DFT results

Interstitial Si in diamond cubic Si [Fd-3m] was studied in hybrid DFT (HSE06), where its (−1/0) defect level above the top of the valence band equals 1.07 eV and its (−1/0) defect level below the bottom of the conduction band equals 0.08 eV.
RhCuCaO₄ [C2/c, monoclinic] was studied in r2SCAN+U, where its number of electrons in occupied 3d states per Cu atom equals 9.3, its occupied Cu 3d band center relative to the Fermi level equals -3.96 eV, its number of electrons in occupied 4d states per Rh atom equals 7.0, its occupied Rh 4d band center relative to the Fermi level equals -3.24 eV, its number of electrons in occupied 2p states per O atom equals 5.0 and its occupied O 2p band center relative to the Fermi level equals -3.58 eV.
a film of niobium triselenide (001) on lutetium niobate (010) was studied in r2SCAN+rVV10 (remark: this method failed a lab check: work of separation), where its interfacial work of separation equals 0.26 J/m².
Within DFT (r2SCAN), Rh₆NiW [C2/m, monoclinic] is found to have a Curie temperature of 65 K, a mean-field transition temperature TMF of 79 K, a paramagnetic Curie–Weiss temperature of 79 K, a spin wave (SW) bandwidth WSW of 76 meV, a magnon stiffness constant D of 316 meV Å² and an A_exch of 0.92 pJ/m.
Ti12PtAl3 [P4/mmm] was studied in DFT (r2SCAN), where its Vzz at the Pt nucleus equals -1.62 ×10²¹ V/m² and its EFG asymmetry parameter η at the Pt site equals 0.00.
Within DFT (r2SCAN), NaLiFe2P2 [P4mm] is found to have an antiferromagnetic ordering temperature of 191 K and a slowest magnon speed of 9.5 km/s.
Within r2SCAN+U, FeMn₂O₄ [C2/c, monoclinic] is found to have a volume magnetization μ0M of 0.60 T. When FeMn2O4 (spinel) is measured, the saturation moment per atom is 0.221 μB.
Within DFT (r2SCAN), AuMnAsO [P4/nmm, tetragonal] is found to have a Vzz at the Au nucleus of 3.93 ×10²¹ V/m² and an EFG asymmetry parameter η at the Au site of 0.00.
Mn₂Ba₄S₄I₅ [C2, monoclinic] was studied in r2SCAN+rVV10, where its volume magnetization μ0M equals 0.024 T.
Within r2SCAN+rVV10 with HSE06 band edges, P-6m2 NbN(10-10) on R3m GeTe(11-20) (remark: this method failed a lab check: a barrier's change between two metals on one substrate) is found to have a p-type Schottky barrier height of -0.28 eV.
Within DFT (r2SCAN), Ga₅PtV₆ [Immm, orthorhombic] is found to have a Vzz at the Pt nucleus of -24.9 ×10²¹ V/m² and an EFG asymmetry parameter η at the Pt site of 0.26.
YLiF₄ [I4₁/a, tetragonal] was studied in vdW-DF-cx, where its shear modulus (isotropic average) equals 31.6 GPa, its tensile modulus (isotropic) equals 84.1 GPa and its C12 equals 53.1 GPa. Experimentally, it has a shear modulus of 32 GPa, a Young's modulus of 75.8 GPa (tetragonal) and a C12 of 60.9 GPa (tetragonal, single crystal, 298 K).